DFT results

Compound, Space group, System, Method, Result
orthorhombic In2GaAl3Sb6, C222, -, GW (G0W0@r²SCAN), "computed direct gap Eg,dir 1.328 eV"
YGaN2, P-4m2, -, HSE, "computed direct gap Eg,dir 2.913 eV"
cubic SiGe3C4, P-43m, -, PET-OMAD-S+D3(BJ) (machine-learned potential), enthalpy of mixing ΔH_mix from the F-43m end members SiC and GeC 10.40 meV atom⁻¹
tetragonal CdHg2Zn2Se5, I-4m2, (001) in-plane biaxial strain of -1%, PET-OMat-S (machine-learned potential), lowest zone-center optical phonon frequency (negative if imaginary) 22.35 cm-1